First-principles data

We ran optPBE-vdW on trigonal CaSn$_2$ (space group P$\bar{3}$m1, #164) (+1.5% uniaxial strain along [11-20]) and found that its energy difference ΔE with respect to the unstrained lattice is 0.831 meV per atom and its tension-positive uniaxial stress is 0.430 GPa.
When Fr2CuAgTiS4 (space group C222) (+1% uniaxial strain along [010]) is calculated with PBEsol, the energy difference ΔE with respect to the unstrained lattice is 0.338 meV per atom and the tension-positive uniaxial stress is 0.420 GPa.
We ran PET-OMAD-S (machine-learned potential) on orthorhombic ZrNi$_5$ (space group Cmmm, #65) (+1.6% uniaxial strain along [010]) and found that its energy difference ΔE with respect to the unstrained lattice is 1.411 meV per atom and its tension-positive uniaxial stress is 2.403 GPa.
When rhombohedral ordered AlP$_{0.25}$As$_{0.25}$Sb$_{0.5}$ (space group R3m, #160) (+2.4% shear strain between [1-100] and [11-20]) is calculated with r2SCAN+rVV10, the energy difference ΔE with respect to the unstrained lattice is 1.879 meV per atom and the shear stress σ$_s$ is 0.995 GPa.
We ran MEAM (force field) on wurtzite aluminium nitride (+4.5% shear strain between [1-100] and [11-20]) and found that its energy difference ΔE with respect to the unstrained lattice is 3.603 meV per atom and its shear stress σ$_s$ is 2.333 GPa.
When In3Ga2P2Sb3 (space group C2) (+0.8% biaxial strain in the (010) plane) is calculated with r2SCAN, the energy difference ΔE with respect to the unstrained lattice is 0.967 meV per atom and the average in-plane stress (σ$_{xx}$ + σ$_{yy}$)/2 (tensile > 0) is 0.669 GPa.
When CuAlSnSe4 (space group I-4) (+1% biaxial strain in the (001) plane) is calculated with r2SCAN, the energy difference ΔE with respect to the unstrained lattice is 0.804 meV per atom and the average in-plane stress (σ$_{xx}$ + σ$_{yy}$)/2 (tensile > 0) is 0.502 GPa.
When tetragonal BaGaAlSe$_4$ (space group P4/nbm, #125) (-0.75% biaxial strain in the (001) plane) is calculated with r2SCAN+D3(BJ)-ATM+SOC, the energy difference ΔE with respect to the unstrained lattice is 0.651 meV per atom and the average in-plane stress (σ$_{xx}$ + σ$_{yy}$)/2 (tensile > 0) is -0.488 GPa.
When In3GaAs4 (space group P-4m2) (+1.5% biaxial strain in the (110) plane) is calculated with BEEF-vdW, the energy difference ΔE with respect to the unstrained lattice is 2.567 meV per atom and the average in-plane stress (σ$_{xx}$ + σ$_{yy}$)/2 (tensile > 0) is 0.995 GPa.
When epsilon-Ag$_3$Sn (space group Pmmn, #59) (+2% biaxial strain in the (001) plane, other dimensions held) is calculated with MACE-MPA-0 (machine-learned potential), the energy difference ΔE with respect to the unstrained lattice is 6.180 meV per atom and the average in-plane stress (σ$_{xx}$ + σ$_{yy}$)/2 (tensile > 0) is 2.431 GPa.
When tetragonal BaScSiF (space group P4/nmm, #129) (+0.75% biaxial strain in the (100) plane) is calculated with HISS, the energy difference ΔE with respect to the unstrained lattice is 0.810 meV per atom and the average in-plane stress (σ$_{xx}$ + σ$_{yy}$)/2 (tensile > 0) is 0.683 GPa.
When tetragonal La$_6$MnZnN$_2$ (space group I4/mmm, #139) (-1.2% biaxial strain in the (110) plane) is calculated with HSE06 (remark: doubtful), the energy difference ΔE with respect to the unstrained lattice is 2.086 meV per atom and the average in-plane stress (σ$_{xx}$ + σ$_{yy}$)/2 (tensile > 0) is -1.124 GPa.